Computed values

- MoMn2B [Cmcm]: a learned potential, at 300 K with vibrations, on a structure that the potential relaxed and DFT didn't MLIP atomic volume at 300 K with phonon contributions 10.66 A^3/atom
- Nb5Ga3B [P63/mcm]: a learned potential, at 300 K with vibrations, on a structure that the potential relaxed and DFT didn't MLIP atomic volume at 300 K with phonon contributions 15.52 A^3/atom